Sc4BiSb2As (space group P2/m) by DFT (r2SCAN) => calculated E_gap 0.00 eV
trigonal KTlGeF6 (space group P312) by DFT (r2SCAN) => dNN(Ge–F) 1.81 Å, dNN(K–F) 2.60 Å, dNN(Tl–F) 2.83 Å
monoclinic Sc4Ir2In5 (space group P2/m) by DFT (r2SCAN) => DOS at EF with SOC 0.52 per eV per atom
tetragonal ZrNi5Al2 (space group I4/mmm) by DFT (r2SCAN) => atomic volume 12.3 A^3/atom
monoclinic RhPd3B2 (space group C2/m) by DFT (r2SCAN) => interband imaginary permittivity ε″ at 3 eV 12, interband imaginary permittivity ε″ at 5 eV 7.9
monoclinic RbSc(CO3)2 (space group C2/c) by DFT (r2SCAN) => atomic volume 13.3 A^3/atom
orthorhombic CaMg2Pd (space group Cmcm) by DFT (r2SCAN) => average Bader volume of Ca 16.0 Å³, average Bader volume of Mg 14.4 Å³, average Bader volume of Pd 47.3 Å³
tetragonal Y2Ni4InSn3 (space group P-4m2) by DFT (r2SCAN) => calculated band gap with SOC 0.00 eV
ZrCoB4 (space group Pbam) by DFT (r2SCAN) => C44 151 GPa, C55 156 GPa, C66 236 GPa
rhombohedral BaPdPtZn (space group R3m) by DFT (r2SCAN) => EFG Vzz (Ba) -15.1 ×10²¹ V/m², barium electric field gradient (EFG) asymmetry parameter 0.00, Ba NQCC (absolute value) 86.4 MHz, highest-frequency Ba NQR line 43.2 MHz, EFG Vzz (Pd) 10.2 ×10²¹ V/m², palladium electric field gradient (EFG) asymmetry parameter 0.00
tetragonal BaMg4Ag2 (space group P42/mnm) by DFT (r2SCAN) => real permittivity ε′ at 633 nm -13, imaginary part of the dielectric function at 633 nm 19
rhombohedral InSbS2 (space group R-3m) by r²SCAN+rVV10 => avg. Bader charge (In) 1.43 e, avg. Bader charge (Sb) 0.50 e, avg. Bader charge (S) -0.97 e